Compound & Symmetry & Case & Functional & Remark & Result \\
\hline
monoclinic ZrO$_2$ & - & pair made of O-site Cl and O-site F, charge -1, spin 1/2, on the O site with 3 Zr at a mean 2.09 Å and the O site with 3 Zr at a mean 2.09 Å, about C1 symmetry, nucleus: Zr with 5 O at 2.11 to 2.27 Å, 1 F at 2.35 Å and 1 Cl at 2.41 Å, 4.52 Å from the atom with the most spin & PBEsol on HSE06 geometries & not checked against measurements; this charge is never the stable one & quadrupole coupling eQVzz/h of ⁹¹Zr -38.7 MHz \\
HfZrO4 & Pc & Ga on Hf's site next to a vacancy of O, polar orthorhombic phase, Hf and Zr in alternate (001) planes, charge -2, spin 1/2, on the O site with 2 Hf and 1 Zr at a mean 2.11 Å, about C1 symmetry, nucleus: Zr with 7 O at 2.04 to 2.25 Å, 3.52 Å from the atom with the most spin & hybrid DFT (HSE06) & not checked against measurements & quadrupole coupling eQVzz/h of ⁹¹Zr -19.5 MHz; field-gradient asymmetry η 0.51 \\